DFT results

vdW-DF2 predicts that a neutral Ta-on-Zn antisite in Ta2MoZn [P4/mmm] (32-atom cell) has a density of states within about 0.4 eV of the Fermi energy of 0.569 states/eV per atom.
r2SCAN meta-GGA gives an As atom occupying a Se lattice site (AsSe) (next to 1 Mo and 2 Ti) in a sheet of TiMoSe4 (x_As = 6.25%) a thickness between the outermost atoms of 3.463 Å, a mean distance between the dopant and its 3 nearest neighbours of 2.633 Å and an areal strain based on area per atom of -0.908 %.
r2SCAN meta-GGA predicts that a Mn atom occupying a Ni lattice site (MnNi) in ZrNiInSe3 [Cmcm, no. 63] (1 out of 6) (remark: doubtful: the cells may differ in a second way, such as a distortion that only some of them made, so their differences needn't come from the stated change) has a substitutional energy of -1.20 eV.
r2SCAN meta-GGA gives the MnP-type RhSb (001) surface (thickness t = 9.5 Å) a mean nearest-neighbour (NN) spacing of 2.595 Å, a separation of the film's two opposite outermost atomic planes of 8.608 Å and a shortest interatomic distance of 2.559 Å.
DFT-LDA predicts that the neutral Sc vacancy (VSc) (next to 7 Al, 1 In and 6 Sc) in Sc6InAl5 [Immm, no. 71] (24-atom host supercell, chemical potentials taken from the elemental phases) (remark: doubtful: it includes the strain energy of another functional's geometry) has an energy of formation of 1.59 eV.
r2SCAN meta-GGA predicts that an In atom occupying a Ga lattice site (InGa) in La2Ni3Ga2 [P21/m, no. 11] (1 out of 8) has an a of 4.120 Å, a lattice parameter b of 7.109 Å, a c-axis length of 9.251 Å, a mean distance between the dopant and its 5 nearest neighbours of 2.690 Å and a ΔV_atom/V_atom of 1.622 %.
r2SCAN meta-GGA predicts that the neutral Ta vacancy (VTa) (site 2 of 5) in Ta11Nb [C2/m, no. 12] (36-atom supercell, Ta-rich conditions) has an energy of formation of 3.21 eV.
SCAN+rVV10 gives the RhPtCu4 (101) surface [P4/mmm, no. 123] (thickness t = 10.5 Å) a density of states within about 0.2 eV of the Fermi energy of 0.737 states/eV per atom.